DFT results

| Formula | Space group | System | Functional | Remark | Ionization energy [eV] |
|---|---|---|---|---|---|
| ordered Sn0.5Ge0.5O2 (100) surface | Pmmm | 7.6 Å thick film | HSE | - | 7.6 |
| AgZn2GaS4 (100) surface | I-42m | 8.2 Å thick film | r²SCAN | - | 6.3 |
| rubidium monouranate (100) surface | I4/mmm | 6.5 Å thick film | GGA-PBEsol | - | 3.0 |
| ordered Hg0.5Zn0.5Te (010) surface | Pna2_1 | 8.9 Å thick film | r²SCAN | - | 5.4 |
| TlInF3 | I4/mmm | (100) surface, 4.3 Å film | GGA-PBEsol | - | 6.5 |
| RbKNaSb | P-3m1 | (10-10) surface, 9.7 Å film | r²SCAN | - | 2.4 |
| CuSnBiSe3 (010) surface | P2_1/m | 8.1 Å thick film | r²SCAN | - | 5.0 |
| SrTeF6 (100) surface | C2/m | 8.9 Å thick film | r²SCAN | - | 7.8 |
| CaInBr3 | - | (010) film, ≈14 Å thick, In → Tl substitution at the outermost In sites | HISS+SOC | - | 5.9 |
| Pb2SnSeTe2 (11-20) surface | P3m1 | 8.9 Å thick film | HISS+SOC | - | 5.1 |
| calcium dioxide (100) surface | Pna2_1 | 7.0 Å thick film | HSE | - | 5.3 |
| NaH3O2 | Pbca | sheet, 2 layers | rVV10 | - | 5.6 |
| K2RuCl4Br2 (100) surface | I4/mmm | 10.4 Å thick film | r2SCAN+D3(BJ)-ATM | - | 6.1 |
| YScInN3 (100) surface | P4/nmm | 8.3 Å thick film | HSE | - | 3.9 |
| ordered Hg0.75Zn0.25S (010) surface | Cm | 10.1 Å thick film | SCAN+rVV10 | - | 5.9 |
| SrMgH4 (010) surface | Cmc2_1 | 13.3 Å thick film | r2SCAN+rVV10 | - | 5.1 |
| LaCrS3 (001) surface | Pnma | 13.0 Å thick film | r2SCAN+rVV10 | - | 4.8 |
| CsNa2F3 (010) surface | Immm | 9.1 Å thick film | HSE | - | 7.5 |
| lithium magnesium nitride (110) surface | F-43m | 7.0 Å thick film | sX-LDA | - | 4.7 |
| SrPuO4 (11-20) surface | R-3m | 3.9 Å thick film | GGA-PBEsol | - | 3.6 |
| MgAs2O6 (11-20) surface | P-31m | 9.6 Å thick film | r²SCAN | - | 8.0 |
| NaAcTe2 (11-20) surface | R-3m | 7.1 Å thick film | HSE | - | 4.5 |
| ordered ZnSn0.5Ge0.5As2 (100) surface | I-4 | 8.6 Å thick film | HSE | - | 5.3 |
| CuBiO3 | - | (100) film, around 10 Å in thickness, indices relative to the ordered structure's axes, outermost Bi exchanged for P | r²SCAN | doubtful: the cell isn't fully relaxed | 6.7 |